Simulation summary

Formula  Symmetry  Method  Mean nearest-neighbour (NN) distance of arsenic for a coordination number of 6 [Å]  Mean nearest-neighbour (NN) distance of phosphorus for a coordination number of 6 [Å]
monoclinic CsRbNa4AsP  C2  HSE06 hybrid DFT  3.026  2.942
monoclinic AsP3Te6  Cm  rVV10  2.959  2.942